Calculated properties

[QSGW with the vertex] Cd2ZnTe2Se in P3m1, no. 156: vertex-corrected QSGW band gap = 1.67 eV, minimum direct band gap from QSGW with vertex corrections = 1.67 eV
[QSGW with the vertex] Hf3SnO8 in P2: vertex-corrected QSGW band gap = 6.88 eV, minimum direct band gap from QSGW with vertex corrections = 6.88 eV
[QSGW with the vertex] YLF in I4_1/a, no. 88: vertex-corrected QSGW band gap = 14.24 eV, minimum direct band gap from QSGW with vertex corrections = 14.24 eV; vs lab value: optical gap = 10.5 eV (host band transition energy), band gap = 10.3 eV (scheelite, single crystal)